Computed values

r²SCAN molecular dynamics gives one impact of a neutral 5 eV F atom on Si(100)-2×1 fully covered by F-Si-Si-F dimers (incident along the normal, aimed at a point 0.1 Å from the highest Si atom, on a line that passes 0.59 Å from F 1.5 Å above the top and 0.10 Å from Si at the top, slab at 0 K, depths below the host's highest atom, negative above it) (remark: one trajectory, not a mean) a distance from the projectile to its nearest atom (at 80.2 fs) of 1.51 Å, a distance from the projectile to its nearest atom (at 101.6 fs) of 1.99 Å, a distance from the projectile to its nearest atom (at 169.9 fs) of 1.94 Å, a distance from the projectile to its nearest atom (at 264 fs) of 1.77 Å, a distance from the projectile to its nearest atom (at 276.6 fs) of 1.40 Å and a distance from the projectile to its nearest atom (at 349.1 fs) of 1.58 Å.